Calculated properties

1. Ni2PtSb6 in #162: r2SCAN colour CIELAB (L*) 86, colour CIELAB (a*) -2, colour CIELAB (b*) -1, colour CIELAB (C*) 2
2. Na4V2(PO4)3 in Cc: r2SCAN+U magnetic moment 0.2 μB/atom
3. MgZr2Ga9 in #123: r2SCAN states at the Fermi level per eV per atom of its element (Zr 4d) 0.67, states at the Fermi level per eV per atom of its element (Ga 4s) 0.12, states at the Fermi level per eV per atom of its element (Ga 4p) 0.25
4. Ce2SbS5Br in #14: r2SCAN magnetic moment 0.2 μB/atom
5. RaAg2GeS4 in #121: r2SCAN distance to the next valence band 1.17 eV
6. YMnFe4 in #216: r2SCAN states at the Fermi level 1.16 per eV per atom
7. MgPdTeO6 in #163: r2SCAN field gradient Vzz (Mg) -0.12 ×10²¹ V/m², field gradient's asymmetry (Mg) 0.00, quadrupole coupling size (Mg) 0.580 MHz, highest NQR line (Mg) 0.174 MHz, field gradient Vzz (Te) 5.64 ×10²¹ V/m², field gradient's asymmetry (Te) 0.00
8. Sc4IrZn2Ga in #166: r2SCAN resistivity times mean free path along worst axis 24.5 ×10⁻¹⁶ Ω m²
9. C7H3Br2N in #12: r2SCAN+rVV10 mean Bader charge (C) 0.14 e, mean Bader charge (H) 0.11 e, mean Bader charge (N) -1.25 e, mean Bader charge (Br) -0.04 e
10. Zr6AuGa in #200: r2SCAN elastic constant (C11) 216 GPa, elastic constant (C12) 61.5 GPa, elastic constant (C44) 49.3 GPa
11. KPuBr5 in #15: r2SCAN+U sizes of spin moments (with spin-orbit coupling, Pu) 3.81 μB, net spin moment (with spin-orbit coupling) 3.86 μB per formula unit
12. Sc2ZnGa5 in Pbam: r2SCAN field gradient Vzz (Sc) -0.05 ×10²¹ V/m², field gradient's asymmetry (Sc) 0.50, quadrupole coupling size (Sc) 0.289 MHz, highest NQR line (Sc) 0.060 MHz, field gradient Vzz (Zn) 2.76 ×10²¹ V/m², field gradient's asymmetry (Zn) 0.12